Simulation summary

Pt interstitial within a freestanding 2H-MoTe2 monolayer
functional: rev-vdW-DF2
remark: not checked against measurements
binding energy of the free neutral atom to the sheet (positive if bound): 3.95 eV